Computed values

[r2SCAN+rVV10] hydroxylated bixbyite Y2O3(111), with 3.1 bridging OH per nm², after adsorbing 0.5 HF per nm², removal of one surface atom as H2O(g), 1.94 nm² cell (remark: not checked against measurements; an upper bound): removal energy (at the easiest site found, with any ligands taken from the surface) = 2.21 eV
[RPBE//r2SCAN+rVV10] initially clean NiSi(010) (Pnma setting, b the shortest axis) after adsorption of 7.1 Br/nm², removal of one surface atom as NiBr2(g), 1.13 nm² surface cell (remark: not checked against measurements; a rebuilt layer, which a real surface needn't reach; an upper bound; the starting surface has a lower form): removal energy (at the easiest site found, with any ligands taken from the surface) = 2.44 eV
[r2SCAN+rVV10] HCl-treated amorphous Al2O3 (bare before treatment, 14.4 HCl/nm² adsorbed), removal of one surface atom as AlCl3(g), 1.11 nm² surface cell (remark: not checked against measurements; a rebuilt layer, which a real surface needn't reach; an upper bound; one patch of a glass that a learned potential made): removal energy (at the easiest site found, with any ligands taken from the surface) = 1.66 eV
[rev-vdW-DF2//r2SCAN+rVV10] initially bare Mo(110), after adsorbing 14.3 F per nm², removal of one surface atom as MoF4(g), 0.84 nm² cell (remark: not checked against measurements; an upper bound): removal energy (at the easiest site found, with any ligands taken from the surface) = 5.82 eV
[HSE06//r2SCAN+rVV10] H/β-Ga2O3(010) (reconstructed, no other adsorbates, H coverage 2.9 nm⁻²), removal of one surface atom as H2O(g), 1.37 nm² surface cell (remark: not checked against measurements; a rebuilt layer, which a real surface needn't reach; an upper bound): removal energy (at the easiest site found, with any ligands taken from the surface) = 2.30 eV
[r2SCAN+rVV10] initially clean Cu(110) after adsorption of 2.8 I atoms per nm², removal of one surface atom as CuI2(g), 0.72 nm² surface cell (remark: not checked against measurements; an upper bound): removal energy (at the easiest site found, with any ligands taken from the surface) = 5.58 eV
[r2SCAN+rVV10] initially bare Si0.5Ge0.5(100), with buckled dimers (p(2×2)), after adsorbing 9.8 F per nm², removal of one surface atom as SiF4(g), 1.23 nm² surface cell (remark: not checked against measurements; a rebuilt layer, which a real surface needn't reach; an upper bound; one random arrangement of the alloy): removal energy (at the easiest site found, with any ligands taken from the surface) = 1.44 eV
[r2SCAN+rVV10] initially bare wurtzite ZnO(10-10) with 1.5 × 10¹⁴ O cm⁻² each replaced by 2 Cl, removal of one surface atom as ZnCl2(g), 1.34 nm² surface cell (remark: not checked against measurements; an upper bound): removal energy (at the easiest site found, with any ligands taken from the surface) = 3.95 eV